First-principles data

Within DFT-r2SCAN, the (201) surface of BiMg2O2(PO4) [Cmcm] is found to have a surface energy of 1.01 J/m2.

PdSiTh(112̄4) surface [No. 186] was studied in DFT-PBEsol, where its surface energy equals 1.53 J/m2.